DFT results

Q: What does DD-PBE0 on HSE06 geometries give for a Nb atom occupying a Zr lattice site in monoclinic zirconia (charge -1, spin 1, about C1 symmetry, nucleus: Nb with 7 O at 2.11 to 2.28 Å, part of the defect and with the most spin) (remark: transition-metal guests' couplings missed their lab check; the orbital term is left out, and may be large)?
A: The dipolar ⁹³Nb hyperfine coupling T (A∥ = A_iso + 2T) is 25.1 MHz.